With r²SCAN, we obtain for Be on B's site next to a vacancy of As in cubic BAs in F-43m (in its lowest form at each charge) (remark: not checked against measurements) a defect relaxation volume for q = 0 of -2.0 Å³, a strain derivative of the formation energy in charge state 0 under tensile biaxial strain in the (001) plane of 27 meV/%, a strain derivative of the defect formation energy for uniaxial stress along [110] (tensile strain positive), charge state 0, minimum over defect orientations of -12 meV/% and a strain derivative of the defect formation energy for uniaxial stress along [110] (tensile strain positive), charge state 0, maximum over defect orientations of 39 meV/%.
Calculations on the Sc–C complex (Sc$_\text{Hf}$–C$_\text{O}$) in monoclinic hafnium(IV) oxide (energetically preferred configuration in each charge state) with HSE (remark: not checked against measurements) yield a ΔV$_{rel}$ (q = +3, E$_F$ = E$_V$) of 4.6 Å³, a relaxation volume at charge +3, Fermi level at the bottom of the conduction band of 4.8 Å³, a linear strain dependence of the formation energy under in-plane biaxial tension on (001), defect charge +3, Fermi level pinned at the valence band edge of -73 meV/% and a ∂E$_{form}$/∂ε for [100] uniaxial loading with free lateral relaxation, tensile strain positive, charge +3, Fermi energy at the VBM of 24 meV/%.
Calculations on the vacancy–Be complex (V$_\text{N}$–Be$_\text{Al}$) in wurtzite aluminium nitride (energetically preferred configuration in each charge state) with HSE (remark: not checked against measurements) yield a ΔV$_{rel}$ (q = +1, E$_F$ = E$_V$) of -1.1 Å³, a relaxation volume at charge +1, Fermi level at the bottom of the conduction band of 5.9 Å³, a linear strain dependence of the formation energy under in-plane biaxial tension on (001), defect charge +1, Fermi level pinned at the valence band edge of 91 meV/%, a strain derivative of the defect formation energy for uniaxial stress along [100] (tensile strain positive), charge state +1, E$_F$ at the VBM, minimum over defect orientations of 14 meV/% and a maximum strain derivative of the defect formation energy over orientations, uniaxial tension along [100], charge state +1, Fermi level at the VBM of 69 meV/%.
Calculations on Si on Y's site next to Zr on Y's site in cubic Y2O3 in Ia-3 (in its lowest form at each charge) with DD-r2SCAN (remark: not checked against measurements) yield a ΔV$_{rel}$ (q = -1, E$_F$ = E$_V$) of -0.6 Å³ and a relaxation volume at charge -1, Fermi level at the bottom of the conduction band of -5.2 Å³.
With DD-r2SCAN, we obtain for the vacancy–Sn complex (V$_\text{P}$–Sn$_\text{In}$) in zinc-blende indium monophosphide in F$\bar{4}$3m (energetically preferred configuration in each charge state) a defect relaxation volume for q = 0 of -13.8 Å³, a (dE_f/dε_∥)_min over orientations, (001) biaxial strain, tension positive, q = 0 of 10 meV/%, a max. slope of formation energy vs. (001) biaxial tensile strain across orientational variants of the defect, charge 0 of 148 meV/%, a strain derivative of the defect formation energy for uniaxial stress along [110] (tensile strain positive), charge state 0, minimum over defect orientations of -23 meV/% and a strain derivative of the defect formation energy for uniaxial stress along [110] (tensile strain positive), charge state 0, maximum over defect orientations of 126 meV/%.
Calculations on the Sc–Cl complex (Sc$_\text{Si}$–Cl$_\text{C}$) in 4H-carborundum (energetically preferred configuration in each charge state) with DD-r2SCAN (remark: not checked against measurements) yield a ΔV$_{rel}$ (q = +2, E$_F$ = E$_V$) of 18.4 Å³, a relaxation volume at charge +2, Fermi level at the bottom of the conduction band of 19.4 Å³, a linear strain dependence of the formation energy under in-plane biaxial tension on (001), defect charge +2, Fermi level pinned at the valence band edge of -729 meV/% and a ∂E$_{form}$/∂ε for [100] uniaxial loading with free lateral relaxation, tensile strain positive, charge +2, Fermi energy at the VBM of -291 meV/%.